Simulation summary

Formula, Symmetry, Theory, Remark, Result
tetragonal CoPt₃Ni₄, P4/mmm, r2SCAN+rVV10, -, density of states within about 0.4 eV of the Fermi level 1.059 states/eV per atom; spin polarisation near the Fermi level -63.79 %; largest spin moment on one atom 2.078 μB
tetragonal RuCu₃Al₄, P4/mmm, rev-vdW-DF2, -, density of states within about 0.4 eV of the Fermi level 0.339 states/eV per atom
monoclinic Hf₄InN, P2/m, v2-sregTM, "doubtful: the average over energy may be far from the value at the Fermi level itself, and can even change the other way", density of states within about 0.4 eV of the Fermi level 0.596 states/eV per atom
La3Y5Bi4As2Te2, Cm, HSEsol, -, density of states within about 0.4 eV of the Fermi level 0.281 states/eV per atom